1. transition state of the gas-phase silylation Si(CH3)3(N(CH3)2) + SiH4 → CH3Si(CH3)2SiH3 + HN(CH3)2, S = 0 pathway: ωB97X-D3(BJ) H-N distance (forming bond) 1.04 Å, H-N Mayer bond order (forming bond) 0.82
2. reactant complex of the gas-phase reaction Si(CH3)3(NHSi(CH3)3) + Si(OH)2(OSiH3)2 → Si(CH3)3(OSi(OH)(OSiH3)2) + Si(CH3)3(NH2), singlet; second reactant: a molecular model of a geminal silanol; surface modeled: silica: ωB97X-D3(BJ) H-N distance (bond that the reaction forms) 1.83 Å, H-N Mayer bond order (bond that the reaction forms) 0.11